First-principles data

| Compound | Symmetry | Case | Functional | Remark | Result |
|---|---|---|---|---|---|
| dissociative (e,2e) ionization of gas-phase HfF(NH2) to NH2⁺ and neutral HfF | - | - | PBE0-D3(BJ)//ωB97X-D3(BJ) | not checked against measurements; the spin-orbit correction may lower a closed shell slightly too much | 0 K thermochemical threshold energy 15.42 eV |
| gaseous tris(N,N'-diisopropylformamidinato)indium (In(iPr-fmd)3) | - | In atom (bonded to 6 N), single molecule in vacuum | r2SCAN on r2SCAN+rVV10 geometries | - | Q_Bader of In (ground state) 1.80 e; q_Bader(In) with the core hole (hole charge included) 2.18 e |
| HBr(ads) → Br(ads) + H(ads) on Mo(110) with 3.6 Br atoms per nm² preadsorbed | - | 1.12 nm² surface supercell | rev-vdW-DF2 | the saddle is mainly another motion than the bond's breaking | Br-H bond length in the transition state (breaking bond) 1.52 Å; magnitude of the imaginary frequency at the transition state in the rigid-slab approximation 260 cm⁻¹; net adsorbate charge at the transition state from Bader analysis -0.08 e; ZPE difference between transition state and initial state -0.03 eV |
| MoSi2 | I4/mmm | unsupported nanowire of diameter 0.82 nm with its axis along [110], made, 18 atoms/cell, cell formula Mo6Si12 | r2SCAN meta-GGA | magnetic here, unlike the bulk, perhaps spuriously | mean change in bond length after relaxation, relative to the as-cut structure -1.9 %; maximum internuclear distance across the wire 7.8 Å |
| the Si vacancy on Rh-terminated Pnma Rh2Si(100) | - | ideal cut, lowest-energy termination | GGA-PBEsol | the same calculation in r2SCAN missed its lab check on pure metals' adatoms | migration energy barrier in the [010] direction 1.66 eV; effective diffusion barrier along [010], formation energy plus migration barrier, stoichiometric crystal at 300 °C 2.43 eV; migration barrier across [010] 2.39 eV; ΔE_f + ΔE_m for diffusive transport perpendicular to [010], stoichiometric crystal at 300 °C 3.16 eV |
| W filling a single Ni vacancy 0.7 Å beneath the δ-Ni2Si(100) surface with Ni termination | - | shortest axis b, longest axis c | r2SCAN+rVV10 on rescaled rev-vdW-DF2 geometries | the same calculation in rev-vdW-DF2 missed its lab check on pure metals; the clean slab may be magnetic | substitution energy of W for Ni relative to solid W and ferromagnetic bulk Ni 2.32 eV |
| monoclinic P21/c HfO2 co-doped with Al (6.25%) and Ta (6.25%) on the cation sublattice | - | no applied stress, one SQS realization with cell contents Hf28Al2Ta2O64 | r2SCAN meta-GGA | not checked against measurements | ΔE vs. Pca2_1 -62.5 meV per formula unit |
| vacancy of Hf beside a vacancy of S in free-standing monolayer 1T-HfS2 | - | - | r2SCAN+rVV10 | not checked against measurements | pair binding energy (> 0 is attractive) for neutral defects 3.19 eV |
| NiCl2 surface with (10-14) orientation | - | reaction NiBr* + Cl* + HBr(g) → NiBr2* + HCl(g) at a top Ni atom (originally bonded to 5 Cl), surface unit cell of 1.44 nm² | ωB97M-V//r2SCAN+rVV10 | not checked against measurements | reaction energy for uptake of the ligand -0.12 eV |
| clean amorphous InGaZnO4 | - | F atom (bonded to Xe, and to In of the surface) of intact adsorbed XeF2, surface coverage 0.86 nm⁻² | HSE06 ΔSCF on r2SCAN+rVV10 geometries | not checked against measurements; one small patch, and a learned potential made the glass; at best metastable, as a reacted form is lower; less sure, as electrons probably drifted into a level that the hole pulls down | F 1s binding energy shift relative to F bonded to Xe in gas-phase XeF2 -0.02 eV |
| the gas-phase silylation SiHCl3 + SiHCl3 → Si2Cl6 + H2 | - | - | PW6B95-D3(BJ)//ωB97X-D3(BJ) | not checked against measurements | molar reaction enthalpy Δ_rH at T = 298 K 10.7 kJ mol⁻¹ |
| gas-phase reaction Ru(EtCp)Et(CO)2 + NH3 → RuEt(NH2)(CO)2 + EtCpH | - | - | transition-state theory on ωB97M(2)//PBE0-D3(BJ) | not checked against measurements; the saddle lies below the separated products; the barrier from the reactants' complex may be much higher | log10 of the rate per molecule in s⁻¹ at a co-reactant partial pressure of 100 Pa and 200 °C -16.8; log10 of the rate per molecule in s⁻¹ at a co-reactant partial pressure of 100 Pa and 300 °C -13.5; log10 of the rate per molecule in s⁻¹ at a co-reactant partial pressure of 100 Pa and 400 °C -11.2 |
| acid dissociation C7H6NO4⁺ ⇌ C7H5NO4 + H⁺ in water | - | ligand, in any protonation state: dipicolinate | ωB97M-V/C-PCM//B3LYP-D4 with no outer waters and a literature proton hydration energy | the same calculation in ωB97M-V/SMD missed its lab check | pK_a at 25 °C -7.6 |
| substrate-free ZrO2 film 4 cation layers thick, cut parallel to the (110) plane of the tetragonal P42/nmc crystal | - | orientation given for a 3.6 × 3.6 × 5.2 Å bulk cell, each surface carrying 2 adsorbed H2O per 26 Å² | r2SCAN on r2SCAN+rVV10 geometries | not checked against measurements | formation energy relative to monoclinic P21/c bulk and gas-phase H2O at 0 K -26.0 meV per cation; E_rel of the parent crystal (reference: bulk monoclinic P21/c) 79.8 meV per cation |
| the gas-phase dissociative electron attachment e⁻ + GeCl2(OH2) → GeCl(OH2)⁻ (as loosely held pieces) + Cl | - | - | B2GP-PLYP-D3(BJ)//ωB97X-D3(BJ) | not checked against measurements | 0 K thermochemical threshold energy 2.90 eV |
| HCl adsorbed on α-cristobalite SiO2(101) with 4.9 Cl per nm² | - | molecularly adsorbed at 0.61 per nm² | r2SCAN+rVV10 | not checked against measurements | E_ad (negative values indicate attraction to the surface) -0.19 eV |
| gaseous [LiBr]2 | - | name: lithium bromide dimer | ωB97M-V//ωB97X-D3(BJ) | not checked against measurements | VIE 9.97 eV; adiabatic ionization potential 8.90 eV; EA_v 0.02 eV; EA (adiabatic, to the rearranged anion) 0.09 eV; VDE of the rearranged anion 1.30 eV |
| vacuum-separated HfO2 (111) slab containing 5 cation layers and constructed from the monoclinic structure (space group P21/c) | - | 2×1 surface cell, no adsorbates | r2SCAN+rVV10 | not checked against measurements | interlayer separation Δz between cation planes 1 and 2 (plane 1 at the surface, two-face average) 2.803 Å; interlayer separation Δz between cation planes 2 and 3 (plane 1 at the surface, two-face average) 2.816 Å |
| Al2O3-covered Al0.25Ga0.75N(0001) | - | Ga atom (bonded to 3 N at 1.94 Å; 2.0 Å from the defect's centre; 6.0 Å into the Al0.25Ga0.75N from the interface at the Ga face (0001) of Al0.25Ga0.75N) at an N vacancy (charge +1; 6.1 Å into the Al0.25Ga0.75N from the interface at the N face (000-1) of Al0.25Ga0.75N) in a stack | r2SCAN ΔSCF on HSE06 geometries | atoms' shifts narrowly missed their lab check; one small model of the interface; the glass has partly ordered | shift in the gallium 2p core-electron binding energy from its mean inside the pristine Al0.25Ga0.75N 0.58 eV |
| a single Mo adatom on Ru(0001) with Si in a quarter of its top layer | - | - | transition-state theory on RPBE with PBEsol's prefactor | not checked against measurements; the added element's arrangement is assumed | site-to-site jump frequency per path along the easiest direction at 25 °C 800 s⁻¹; site-to-site jump frequency per path along the easiest direction at 100 °C 70000 s⁻¹; site-to-site jump frequency per path along the easiest direction at 250 °C 1.2e+07 s⁻¹; site-to-site jump frequency per path along the easiest direction at 400 °C 2e+08 s⁻¹ |
| C | Fd-3m | intrinsic stacking fault on (111), under 2% tensile biaxial strain in the plane, repeated every 47 Å | TASK on r2SCAN geometries | not checked against measurements; a shift away from the gap comes only from the repetition | theoretical band-gap shrinkage 0.013 eV; valence band maximum relative to that of the perfect crystal 0.043 eV; conduction band minimum relative to that of the pristine bulk 0.030 eV |
| amorphous In-Zn oxide (In:Zn = 2:1) | - | O atom (bonded to 3 In and 1 Zn; 2.75 Å from the defect) at an O vacancy holding one H (charge -1; as H on metal; the missing O was bonded to 3 In and 1 Zn; nearest metals Zn at 1.8 Å, In at 1.8 Å, In at 2.2 Å, Zn at 2.9 Å and In at 3.2 Å) | LAK on r2SCAN geometries | such values missed their lab check; a learned potential made the glass; it may ionize in a larger cell; metals trap two of the electrons, and in HSE06 such forms are almost never as stable as charge +1 | ¹⁷O NMR quadrupolar coupling parameter C_Q -1.75 MHz |
| amorphous multicomponent oxide with In, Ga and Zn cations in a mole ratio of 2:2:1 | - | metal atom (of those within 4 Å) whose 1s level changes most at interstitial H (charge +1) | LAK on r2SCAN geometries | such values missed their lab check; a learned potential made the glass; some sites include a lasting rearrangement of the glass | max abs(C_Q) of ⁷¹Ga for 11 sites with Ga as that atom 39.8 MHz; 1σ scatter in the magnitude of C_Q(⁷¹Ga) over 11 sites occupied by Ga 8.4 MHz; size of the quadrupole coupling C_Q of ⁷¹Ga (mean over the 8 sites where it's bonded to 4 O) 23.1 MHz; size of the quadrupole coupling C_Q of ⁷¹Ga (mean over the 3 sites where it's bonded to 5 O) 18.1 MHz |
| the third transition state in the aqueous cleavage of the Si-C bond of SiF3-CH2SiH3 (a cluster model of SiC or SiCO) by F⁻ | - | 3 further explicit waters, etchant at 1 mol/L, associative path; at this point: Si-C breaks and H transfer | B3LYP-D4/C-PCM | - | interatomic distance r(Si-C) for the bond to the departing group 2.185 Å; modulus of the imaginary frequency ω_i 1474 cm⁻¹ |